Simulation summary

I41/amd ZrSiO4(110) on Im-3m Mo(110) by r2SCAN+rVV10 (remark: an idealized interface; this method failed its lab check) -> high-frequency (clamped-ion) inverse interface capacitance -1.6 m²/F, interface contribution to EOT (frozen ions) -0.5 Å
epitaxial BaxSr1−xO (x = 0.75) on a Si (100) substrate, with 4 added O atoms by r2SCAN+rVV10 (remark: an idealized interface; not checked against measurements) -> high-frequency (clamped-ion) inverse interface capacitance 7.5 m²/F, interface contribution to EOT (frozen ions) 2.6 Å
P6_3mc BeO (10-10) on a Pm-3m RuAl (100) substrate by r2SCAN+rVV10 (remark: an idealized interface; this method failed its lab check) -> high-frequency (clamped-ion) inverse interface capacitance -0.4 m²/F, interface contribution to EOT (frozen ions) -0.1 Å
P4/nmm LaOCl(001) on Fm-3m Pd(100) by r2SCAN+rVV10 (remark: an idealized interface; this method failed its lab check) -> high-frequency (clamped-ion) inverse interface capacitance -1.4 m²/F, interface contribution to EOT (frozen ions) -0.5 Å
P4/nmm LaOF (001) on a Fm-3m Al (100) substrate by r2SCAN+rVV10 (remark: an idealized interface; this method failed its lab check) -> high-frequency (clamped-ion) inverse interface capacitance -0.8 m²/F, interface contribution to EOT (frozen ions) -0.3 Å
P4_12_12 SiO2 (001) on an Im-3m Mo (100) substrate by r2SCAN+rVV10 (remark: an idealized interface; this method failed its lab check) -> high-frequency (clamped-ion) inverse interface capacitance -2.0 m²/F, interface contribution to EOT (frozen ions) -0.7 Å
P-3m1 Mg(OH)2 (0001) on a P6_3/mmc Ru (0001) substrate by r2SCAN+rVV10 (remark: an idealized interface; this method failed its lab check) -> high-frequency (clamped-ion) inverse interface capacitance -0.6 m²/F, interface contribution to EOT (frozen ions) -0.2 Å
R-3c AlF3 (11-20) on a Pm-3m NiAl (110) substrate by r2SCAN+rVV10 (remark: an idealized interface; this method failed its lab check) -> high-frequency (clamped-ion) inverse interface capacitance 0.9 m²/F, interface contribution to EOT (frozen ions) 0.3 Å
P6_3mc BeO (11-20) on a P6_3/mmc Ti (10-10) substrate by r2SCAN+rVV10 (remark: an idealized interface; this method failed its lab check) -> high-frequency (clamped-ion) inverse interface capacitance -0.9 m²/F, interface contribution to EOT (frozen ions) -0.3 Å
R-3c LaAlO3(11-20), distorted by relaxation, on Pm-3m RuAl(110) by r2SCAN+rVV10 (remark: an idealized interface; this method failed its lab check) -> high-frequency (clamped-ion) inverse interface capacitance -0.6 m²/F, interface contribution to EOT (frozen ions) -0.2 Å
P4_2/nmc HfO2 (001) on a Fm-3m Cu (100) substrate by r2SCAN+rVV10 (remark: an idealized interface; this method failed its lab check) -> high-frequency (clamped-ion) inverse interface capacitance 0.6 m²/F, interface contribution to EOT (frozen ions) 0.2 Å
P42/nmc ZrO2(001) on P63/mmc Ru(10-11) by r2SCAN+rVV10 (remark: an idealized interface; this method failed its lab check) -> high-frequency (clamped-ion) inverse interface capacitance -0.7 m²/F, interface contribution to EOT (frozen ions) -0.2 Å
Pnma YScO3 (100) on a P4_2/mnm IrO2 (100) substrate by r2SCAN+rVV10 (remark: an idealized interface; this method failed its lab check) -> high-frequency (clamped-ion) inverse interface capacitance 1.2 m²/F, interface contribution to EOT (frozen ions) 0.4 Å
R-3c AlF3 (10-14) on a Fm-3m Rh (111) substrate by r2SCAN+rVV10 (remark: an idealized interface; this method failed its lab check) -> high-frequency (clamped-ion) inverse interface capacitance -0.3 m²/F, interface contribution to EOT (frozen ions) -0.1 Å
Fm-3m SrF2 (111) on a P4_2/mnm MoO2 (001) substrate by r2SCAN+rVV10 (remark: an idealized interface; this method failed its lab check) -> high-frequency (clamped-ion) inverse interface capacitance 3.7 m²/F, interface contribution to EOT (frozen ions) 1.3 Å
Pca2_1 HfO2 (210) on a P-6m2 WN (0001) substrate by r2SCAN+rVV10 (remark: an idealized interface; this method failed its lab check) -> high-frequency (clamped-ion) inverse interface capacitance 0.5 m²/F, interface contribution to EOT (frozen ions) 0.2 Å
Ia-3 Lu2O3(110) on Fm-3m NiSi2(110) by r2SCAN+rVV10 (remark: carriers leaked into the film; an idealized interface; this method failed its lab check) -> high-frequency (clamped-ion) inverse interface capacitance 2.2 m²/F, interface contribution to EOT (frozen ions) 0.7 Å
P4/nmm LaOBr (001) on a Pm-3m FeCo (110) substrate by r2SCAN+rVV10 (remark: an idealized interface; this method failed its lab check) -> high-frequency (clamped-ion) inverse interface capacitance -1.1 m²/F, interface contribution to EOT (frozen ions) -0.4 Å
I4_1/amd HfSiO4 (101) on a P4_2/mnm IrO2 (100) substrate by r2SCAN+rVV10 (remark: an idealized interface; this method failed its lab check) -> high-frequency (clamped-ion) inverse interface capacitance 2.2 m²/F, interface contribution to EOT (frozen ions) 0.7 Å
P6_3/mmc BN (0001) on a Fm-3m Pd (111) substrate by r2SCAN+rVV10 (remark: an idealized interface; this method failed its lab check) -> high-frequency (clamped-ion) inverse interface capacitance -2.4 m²/F, interface contribution to EOT (frozen ions) -0.8 Å
Fm-3m BaF2 (111) on an Im-3m W (111) substrate by r2SCAN+rVV10 (remark: an idealized interface; this method failed its lab check) -> high-frequency (clamped-ion) inverse interface capacitance -1.8 m²/F, interface contribution to EOT (frozen ions) -0.6 Å
Ia-3 Y2O3 (110) on an Im-3m Mo (110) substrate by r2SCAN+rVV10 (remark: an idealized interface; this method failed its lab check) -> high-frequency (clamped-ion) inverse interface capacitance -0.1 m²/F, interface contribution to EOT (frozen ions) 0.0 Å
P3_121 GeO2 (10-10) on an I4_1/amd Mo2N (101) substrate by r2SCAN+rVV10 (remark: an idealized interface; this method failed its lab check) -> high-frequency (clamped-ion) inverse interface capacitance -4.7 m²/F, interface contribution to EOT (frozen ions) -1.6 Å
Pnma YF3(010) on P42/mnm RuO2(100) by r2SCAN+rVV10 (remark: an idealized interface; this method failed its lab check) -> high-frequency (clamped-ion) inverse interface capacitance 1.8 m²/F, interface contribution to EOT (frozen ions) 0.6 Å